Simulation summary

FePO4 (Pbca, orthorhombic) by r²SCAN+U => Bader partial charge averaged over Fe sites 1.98 e, Bader partial charge averaged over P sites 3.90 e, Bader partial charge averaged over O sites -1.47 e
Pd8Cu2Se (Immm) by r2SCAN => Bader partial charge averaged over Pd sites -0.07 e, Bader partial charge averaged over Cu sites 0.27 e, Bader partial charge averaged over Se sites 0.01 e
SrGa2Si2O8 (C2/c) by r2SCAN => enthalpy of formation -2.77 eV atom⁻¹
RbAuF2 (P63/mmc, hexagonal) by r2SCAN => theoretical smallest direct gap 3.85 eV, theoretical Eg^SOC 3.32 eV